Computed values

Within HSE06, PdNiF6 (R-3) ([0001]–[11-20] shear strain: +2.25%) is found to have a largest atomic spin magnetic moment of 1.792 μ_B, an energy relative to the unstrained structure of 0.991 meV atom⁻¹ and a shear stress τ of 1.160 GPa.
CuIn2AsTe2 (I-4m2) was studied in BEEF-vdW, where its C44 equals 26.23 GPa, its VRH Poisson's ratio equals 0.294, its longitudinal sound speed in the polycrystalline material equals 3.493 km s⁻¹, its transverse wave speed c_T in a polycrystalline solid equals 1.886 km s⁻¹ and its Debye temperature from elastic wave velocities equals 198.3 K.